Calculations on hexagonal Li₃P(0001) grown on rhombohedral RbHoSe₂(0001) with r2SCAN+rVV10 with HSE06 band edges (remark: 4f levels left out) yield a valence offset (film less substrate) of 1.74 eV and a conduction offset (film less substrate) of 0.458 eV.
Calculations on the In₀.₃₁₂₅Ga₀.₆₈₇₅As₀.₈₇₅P₀.₁₂₅/InP interface, coherently strained to (001)-oriented InAs₀.₃₇₅P₀.₆₂₅ with HSE06 with spin–orbit coupling yield an electron barrier from the first layer into the second of 0.274 eV, a hole barrier from the first layer into the second of 0.483 eV, a theoretical first layer's gap of 0.492 eV and a theoretical second layer's gap of 1.25 eV.
With r2SCAN meta-GGA, we obtain for Fe₄PrB₄ (P4₂/n) a formation energy of -0.28 eV per atom.
With r2SCAN+rVV10, we obtain for cubic SrO(100) with a tetragonal AgGaTe₂(110) overlayer a work of separation of 0.486 J/m², a shortest distance across of 1.84 Å and an interface dipole of 2.22 eV.